DFT results

- tetragonal Sr3SnSe4 in P4/mmm, no. 123, electron transport: r2SCAN+SOC (remark: The undoped crystal's own electrons and holes change the coefficient by 10 μV/K or more up to 10¹⁸ per cm³ at 900 K, and the second set's often at heavier doping and lower temperature too. Those values hang on the gap, and on giving electrons and holes the same relaxation time. r2SCAN usually makes a gap too narrow. HSE06 gives these bands a gap of 0.96 eV) peak thermoelectric power factor per relaxation time at 600 K for a thermopower magnitude of 100 μV/K or more 16 ×10¹⁰ W/(m K² s), peak thermoelectric power factor per relaxation time at 900 K for a thermopower magnitude of 100 μV/K or more 28 ×10¹⁰ W/(m K² s)
- monoclinic Ba2Ag2HfSe5 in C2/m, no. 12: r2SCAN and r2SCAN+rVV10 highest polar LO phonon frequency 211 cm^-1
- Nb2MoO8 in P1, holes: r2SCAN+SOC absolute Seebeck coefficient S(T = 600 K) at doping level N = 1e+18 cm⁻³ 743 μV K⁻¹, absolute Seebeck coefficient S(T = 600 K) at doping level N = 1e+19 cm⁻³ 545 μV K⁻¹, absolute Seebeck coefficient S(T = 600 K) at doping level N = 1e+20 cm⁻³ 348 μV K⁻¹, absolute Seebeck coefficient S(T = 600 K) at doping level N = 1e+21 cm⁻³ 159 μV K⁻¹
- Ba2HfZrN4 in P4mm: r²SCAN refractive index n⊥ for polarisation normal to c 2.562, refractive index nc (E ∥ c) 2.599